Calculated properties

When the reaction P-O + HF → P-F + H-O of one molecule with one P-O bond in B/P co-doped amorphous silica (3 B and 2 P per 14 Si, Si28B6P4O75 supercell) (at one 1.57 Å bond picked for a low transition state and for a low product, with the attacked P bonded to 4 O, and the leaving O to 1 P and 1 Si at an angle of 151° to the bond) is calculated with rev-vdW-DF2 on r2SCAN+rVV10 geometries (remark: barely checked against measurements; the glass is a bond-switching model; other bonds change too; probably about 0.2 eV too low, to judge by coupled cluster on molecules; the highest of 2 saddles; the H passes by way of another atom; a higher saddle may lie on the way), the transition state energy ETS (referenced to the free gas and pristine glass) is 0.40 eV and the activation energy relative to the molecule's lowest-energy state next to the bond is 0.99 eV.